Calculated properties

Within GGA-PBEsol, CuGaSiTe4 (space group I-4) is found to have a bulk modulus of 36 GPa.
BaMgLa2O5 (space group Immm) was studied in GGA-PBEsol, where its bulk modulus equals 117 GPa.